Calculated properties

Crystal & Functional & Remark & Log10 of the forward rate constant in s⁻¹ (200 °C, per site at unit coverages) & Log10 of the forward rate constant in s⁻¹ (300 °C, per site at unit coverages) & Log10 of the forward rate constant in s⁻¹ (400 °C, per site at unit coverages) & Log10 of the backward rate constant in s⁻¹ (300 °C, per site at unit coverages) \\
\hline
surface reaction Ir(CH$_2$CHCH$_2$)$_2$(ads) + O(ads) → Ir(CH$_2$CHCH$_2$)(ads) + CH$_2$CH(CH$_2$)O(ads) on Ir(111) & harmonic transition-state theory on RPBE//rev-vdW-DF2 & the barrier may be far too high, as the path may not begin at the reactant's lowest pose; only an estimate, as no saddle converged & -6.3 & -2.9 & -0.5 & -3.9 \\